Calculations on Nb2ZrTiO8 (I4/mmm, tetragonal) with r²SCAN (remark: doubtful: it includes the strain energy of another functional's geometry) yield an energy of mixing from NbZrO4 and NbTiO4 in the P4/mmm structure of -0.970 meV/atom.